Computed values

crystal; case; theory; In-As Wiberg bond order (bond to the leaving group); intrinsic atomic orbital charge on the central In [e]; intrinsic atomic orbital charge on the leaving As [e]; In-F Wiberg bond order (new bond)
first intermediate on the reaction profile for In-As bond breaking in water with HF as the etchant (InAs represented by the In(OH)₂(H₂O)-AsH₂ cluster); "4 further explicit waters, etchant at 1 mol/L, a path on which the metal first binds the new group; at this point: with the bond whole and a new group other than water on the metal"; ωB97M-V/SMD//B3LYP-D4; 0.95; 1.29; -0.16; 0.14